Computed values

[DFT-r2SCAN] F-doped Σ3 (111)[1-10] symmetric tilt grain boundary of fcc Rh, A = 0.75 nm² per solute (remark: not checked against measurements; the host has moments that may be an artifact): free-surface segregation energy from a substitutional site in bulk Rh (negative if bound) (solute left where the cleavage finds it) = -2.75 eV
[DFT-r2SCAN] GaAs:Cd (F-43m, N_Cd = 8.1×10²⁰ cm⁻³, 3.7% of Ga sites), neutral dopants arranged periodically, cell fixed to the undoped r2SCAN cell (remark: not checked against measurements): change from spin-orbit coupling in the Fermi level's depth in the band (undoped host with as many holes in rigid bands) = 0.097 eV
[ωB97X-D3(BJ)] gaseous Ta(O)H(OiPr)2⁺, doublet, rearranged, cation of: hydridodiisopropoxooxotantalum: zero-point energy = 5.732 eV
[r²SCAN on r²SCAN+rVV10 geometries] pristine cobalt (0001) substrate, surface Co atom (bonded to 9 Co, and to C of the adsorbate; level with the adsorbate-free surface's top heavy atom) beside reacted thiophene (rearranged), surface coverage 1.19 nm⁻² (remark: other products may be lower): Bader charge of Co (ground state) = 0.09 e, Bader charge of Co (with the core hole, counting its charge) = -0.02 e, local spin moment of Co (ground state) = 1.71 μB, local spin moment of Co (with the core hole) = 0.43 μB
[r²SCAN+rVV10] Zn-Mo co-doped wurtzite GaN with 6.25% Zn and 2.08% Mo on the cation sites, stress-free, one Ga44Zn3MoN48 SQS, most favourable unconstrained ferroelectric reversal path identified in a cell of 48 f.u. (remark: not checked against measurements): switching barrier = 110.1 meV per formula unit
[PBEsol + Boltzmann transport with a constant mean free path] GaRh5Sc2B2 (#127), structure optimized with r2SCAN (remark: the same calculation in r2SCAN missed its lab check; so anisotropic that a polycrystal's value can lie far from the mean): ordinary weak-field Hall coefficient at 295 K (negative if electron-like) (field along a) = 13.3 ×10⁻¹⁰ m³/C, ordinary weak-field Hall coefficient at 295 K (negative if electron-like) (field along c) = 12.5 ×10⁻¹⁰ m³/C, ordinary weak-field Hall coefficient at 295 K (negative if electron-like) (averaged over directions) = 13.1 ×10⁻¹⁰ m³/C
[transition-state theory on ωB97M-V//PBE0-D3(BJ)] the gas-phase reaction HfI4 + NH3 → HfI3(NH2) + HI (remark: not checked against measurements; the barrier from the reactants' complex may be much higher): log10 of the rate per molecule in s⁻¹ under 100 Pa of the co-reactant (200 °C) = -4.4, log10 of the rate per molecule in s⁻¹ under 100 Pa of the co-reactant (300 °C) = -3.0, log10 of the rate per molecule in s⁻¹ under 100 Pa of the co-reactant (400 °C) = -2.0
[r²SCAN+rVV10] bare W(110), surface W atom (bonded to H and 10 W; level with the adsorbate-free surface's top heavy atom; one of 3 alike) beside reacted HF (split into F (on W) and H (on W)), coverage 0.88 per nm² (remark: other products may be lower): bond length W-H = 2.04 Å, shortest bond length W-W = 2.70 Å, longest bond length W-W = 3.18 Å
[RPBE] solute S at the Mo(110)/bcc-Ta(110) CSL heterointerface, Γ = 1/0.63 atoms/nm², 9:8 interface supercell, twisted by 19.5°, Ta lattice strained 1.1% and 1.1% (remark: the same calculation in r2SCAN missed its lab check; an idealized interface, with no sites tried inside the Ta; an atom of the conductor has entered the other material): Rice-Wang change in the work of separation per solute atom (negative if embrittling) (solute on the Ta fracture surface) = -3.64 eV
[r²SCAN ΔSCF on r²SCAN+rVV10 geometries] bare amorphous InGaZnO4 substrate, Br atom (bonded to 2 Zn of the surface) of reacted HBr (split into Br (on Zn) and H (on O)), surface coverage 0.86 nm⁻² (remark: not checked against measurements; one small patch, and a learned potential made the glass; other products may be lower): core-level Br 3d5/2 binding-energy shift (relative to Br bonded to H in gaseous HBr) = -2.43 eV, initial-state part of the Br 3d5/2 shift (relative to Br bonded to H in gaseous HBr) = -0.05 eV, final-state (screening) part of the Br 3d5/2 shift (relative to Br bonded to H in gaseous HBr) = -2.38 eV
[rev-vdW-DF2] adsorbed NH3 on Mo(321) with preadsorbed C at 9.0 atoms/nm², 1.11 nm² of surface per periodic cell (remark: this method missed its lab check on clean surfaces; the surface itself rearranges; the search may have missed a lower arrangement of the layer; may include a further rebuilding of the surface): adsorption energy (negative if bound) = -1.34 eV, change in adsorption energy from the clean surface (positive if weaker) = -0.15 eV
[DFT-r2SCAN] an O vacancy with added 2 F near the interface of Al2O3 on GaN(0001), 0.8 Å into the amorphous Al2O3 from interface 1, the Ga face, (0001), of GaN against Al2O3 (remark: one site in one model; not checked against measurements): binding energy (positive if bound) relative to 2 free F atoms (charge 0 before and after) = 10.95 eV, binding energy (positive if bound) relative to 2 free F atoms (Fermi level at the CBM of GaN) = 10.95 eV
[r²SCAN+rVV10] AlN(10-10), with one NH2 on each top Al and one H on each top N, Hf atom (in H4HfN2; bonded to 2 N, and to 3 N of the surface) of the adsorbed product of the step N-H* + N-Hf(NH2)3* → (N)2Hf(NH2)2* + NH3 (earlier: HfCl4 binds at N-H and loses Cl as HCl, then NH3 replaces the grafted group's Cl with NH2, releasing HCl (three times)), coverage 1.08 per nm² (remark: the product may have lower forms): bond length Hf-N = 2.06 Å, shortest bond length Hf-N (to the surface) = 2.05 Å, longest bond length Hf-N (to the surface) = 2.35 Å, height above the adsorbate-free surface's top heavy atom = 0.4 Å
[DFT-PBEsol] hydroxylated monoclinic HfO2(001), with 7.6 bridging OH per nm², band of the bend of OH bonded to two Hf (the highest in wavenumber of 3 such; 3 modes per cell) at the reacting site before the step O-H* + HfCl4 → O-HfCl3* + HCl, 1.1 nm² cell (remark: such values missed their lab check in r2SCAN+rVV10): harmonic wavenumber (intensity-weighted mean) = 1127 cm-1
[ωB97M-V//ωB97X-D3(BJ)] gas-phase abstraction Ir(MeCp)(cod) + CH3 → Ir(cyclo[C(CH2)CHCHCHCH])(cod) + CH4, cod: 1,5-cyclooctadiene (remark: this method missed its lab check on transition metals' reaction enthalpies): reaction enthalpy at 298 K = -52.0 kJ/mol, Gibbs energy of reaction at 100 °C and 1 bar = -48.6 kJ/mol, Gibbs energy of reaction at 200 °C and 1 bar = -47.6 kJ/mol, Gibbs energy of reaction at 300 °C and 1 bar = -46.5 kJ/mol, Gibbs energy of reaction at 400 °C and 1 bar = -45.3 kJ/mol
[ωB97M-V/C-PCM//B3LYP-D4 with no outer waters and a literature proton hydration energy] [Hf(OH)4(H2O)2](aq) + C2F3O2⁻(aq) + H⁺(aq) ⇌ [Hf(C2F3O2)(OH)3(H2O)2](aq) + H2O, ligand, in any protonation state: trifluoroacetate (remark: not checked against measurements, and ωB97M-V/SMD's mean absolute error on binding constants is 8.1 log units): log10 of the equilibrium constant at 25 °C = 7.2
[scalar-relativistic r²SCAN] Tc + Bi system (two neutral atoms in free space), μ < 0 if Bi is δ−, lowest-energy electronic solution found: dipole moment (1.5 Å apart) = 1.02 D, dipole moment (1.6 Å apart) = 0.46 D, dipole moment (1.8 Å apart) = -1.02 D, dipole moment (2 Å apart) = -1.03 D, dipole moment (2.2 Å apart) = -2.01 D, dipole moment (2.4 Å apart) = -2.32 D
[DD-RSH-CAM] Pb2ZrTiO6 (R3m), Nb on Ti's site (remark: this charge state isn't settled): distance from the Nb atom to its nearest neighbour, O (charge +1) = 1.90 Å, displacement of the Nb atom from the lattice site (charge +1) = 0.03 Å, distance from the Nb atom to its nearest neighbour, O (charge 0) = 1.90 Å, displacement of the Nb atom from the lattice site (charge 0) = 0.03 Å
[HISS] oxygen interstitial close to the amorphous Al2O3/amorphous InGa3Zn2O8 interface, 0.9 Å into the amorphous InGa3Zn2O8 from interface 2, bonded to 1 Al + 1 Ga + 1 O at charge +2, bonded to 1 Ga + 1 In + 1 Zn at charge -2 (remark: one site in one model; includes a wider rearrangement of the stack; the defect moves or rebonds away from this site; not converged with the cell's size; its depth differs with its charge; the same calculation in HSE06 missed its lab check): effective correlation energy U (charge 0) = 1.87 eV, effective correlation energy U (charge -1) = -1.54 eV
[HSE06 on r²SCAN geometries] In-Ga-Zn oxide (amorphous, 4:2:3 metal atomic ratio), O atom (bonded to 1 Ga and 3 Zn; to 1 Ga and 2 Zn without the defect; 3.17 Å from the defect) at an O vacancy (charge 0; the missing O was bonded to 1 In, 1 Ga and 1 Zn; nearest metals Ga at 1.6 Å, Zn at 1.7 Å, In at 2.3 Å, In at 3.0 Å and Zn at 3.1 Å) (remark: such values missed their lab check; a learned potential made the glass; the sign means little, as η is near 1): quadrupole coupling C_Q of ¹⁷O = 3.23 MHz
[DFT-HSE06] rutile TiO2, Al_Ti defect, charge 0, spin 1/2, about C1 symmetry, nucleus: O with 1 Al at 1.95 Å and 2 Ti at 2.16 to 2.17 Å, with the most spin: net p spin on the atom (in its PAW sphere) = 0.705 electrons
[DFT (LDA)] cation–anion co-doped tetragonal HfO2 (P42/nmc) with Ta on 6.25% of cation sites and N on 3.12% of anion sites, zero stress, one Hf30Ta2O62N2 special quasirandom structure (SQS) (remark: not checked against measurements; the tetragonal cell is distorted, and is tetragonal only on average): shortest edge of the pseudocubic cell = 5.003 Å, middle edge of the pseudocubic cell = 5.027 Å, longest edge of the pseudocubic cell = 5.127 Å
[DFT-PBEsol] Ir_4 on clean RuAl(110), most stable three-dimensional or standing geometry: shortest Ir-Ir distance within the cluster = 2.39 Å, shortest distance to a surface Ru atom = 2.35 Å, net Bader charge on the cluster = -2.07 e, net Hirshfeld spin moment on the cluster = 0.0 μB, adhesion energy against the free cluster frozen in this shape (positive if bound) = 14.94 eV
[LDA on r²SCAN geometries] Ru (#194), slip by 1/3[-12-10] on the (10-10) plane, 3% tensile strain normal to the plane, including the work done against the constant normal stress (remark: not checked against measurements): unstable stacking fault energy (also relaxed sideways) = 963 mJ/m²
[scalar-relativistic r²SCAN] Zr + Hg system (two neutral atoms in free space), lowest-energy electronic solution found, vs. two non-interacting atoms (remark: not checked against measurements; r2SCAN's free Zr atom has a configuration that isn't the lowest in CCSD(T)): interaction energy (1.1 Å apart) = 171.7 eV, interaction energy (1.2 Å apart) = 112.0 eV, interaction energy (1.3 Å apart) = 74.24 eV, interaction energy (1.4 Å apart) = 49.88 eV, interaction energy (1.5 Å apart) = 33.75 eV, interaction energy (1.6 Å apart) = 22.93 eV
[transition-state theory on r²SCAN+rVV10] pristine NiSi(010) in the Pnma setting, where b is the smallest lattice parameter, reaction Ru(tmm)(CO)3 → Ru(tmm)(CO)2* + CO* (Ru(tmm)(CO)3 = tricarbonyl(trimethylenemethane)ruthenium) at a full inhibitor layer of aniline (bound by aniline → C6H6N* + H*; 2.7 per nm²), less one molecule per cell,, 1.13 nm² periodic slab, gas held at 10 Pa (remark: not checked against measurements; from a constrained structure, not a true saddle; other bonds change too; the product can fall back, so it assumes a further step that takes 1 s; the slab has a lower form; the top may be a constrained point on the way into the layer; with estimated vibrations): log10 of the net rate per site in s⁻¹, ignoring competing reactions (150 °C) = -2.6, log10 of the net rate per site in s⁻¹, ignoring competing reactions (250 °C) = -2.5, log10 of the net rate per site in s⁻¹, ignoring competing reactions (350 °C) = -3.3
[r²SCAN+rVV10] short-circuited Cr(001)/BaTiO3(001)/Cr(001) capacitor with a tetragonal P4mm film, 16 cation planes thick, ending in TiO2 below and BaO above, bcc Cr strained to fit the film, single domain, polarized away from the top interface, reached by spontaneous reversal from the opposite polarity, planes counted from the interface that the polarization points away from (remark: not checked against measurements): density of states at the Fermi level in cation plane 13 = 0.0024 per eV per cation, density of states at the Fermi level in cation plane 14 = 0.17 per eV per cation, density of states at the Fermi level in cation plane 15 = 0.011 per eV per cation, density of states at the Fermi level in cation plane 16 = 0.40 per eV per cation
[DFT-r2SCAN] Bi-doped Si (Fd-3m, 3.9×10²⁰ cm⁻³, 0.781 at.% substitutional Bi), neutral dopants in a periodic supercell, undoped r2SCAN lattice parameters, without SOC (remark: not checked against measurements): band velocity relative to the undoped band's (corrected for the array's band folding, at the Fermi surface) = 0.99, spectral weight kept by the unfolded band (at the Fermi surface) = 86 %, share of the band on Bi (at the Fermi surface) = 4.4 %, share of the band on the replaced atom before doping (at the Fermi surface) = 0.8 %
[DFT-HSE06] regular Si-O bond near the interface of SiO2 on the polar faces of GaN, 1.3 Å into the amorphous SiO2 from interface 1, the Ga face, (0001), of GaN against SiO2, total charge 0, reaction: Si-O + HF → Si-F + H-O (remark: one path at one site in one model; not checked against measurements): energy of the initial state relative to the neutral site alone and HF in the gas = -0.53 eV, energy of the transition state relative to the neutral site alone and HF in the gas = 1.40 eV, energy of the final state relative to the neutral site alone and HF in the gas = -0.82 eV
[RPBE on rescaled rev-vdW-DF2 geometries] one P-for-Al substitution 4.7 Å deep in θ-CuAl2(001) with Al termination (remark: the same calculation in rev-vdW-DF2 missed its lab check on pure metals): substitution energy (P taken from gaseous PH3 minus 3/2 H2, Al returned to solid Al) = 0.80 eV
[r²SCAN+rVV10//rev-vdW-DF2] H-transfer step from adsorbed CH3N(C)CH2C(CH2)O to the Ni(111) surface, CH3N(C)CH2C(CH2)O* → CH3N(C)CH2C(CH)O* + H* (remark: the same calculation in rev-vdW-DF2 missed its lab check): activation barrier from the adsorbed reactant = 0.71 eV
[scalar-relativistic r²SCAN] an isolated pair of neutral Mn and Fe atoms, lowest electronic state found, relative to the separate atoms (remark: not checked against measurements): interaction energy (1.8 Å apart) = 0.373 eV, interaction energy (2 Å apart) = -0.570 eV, interaction energy (2.2 Å apart) = -1.292 eV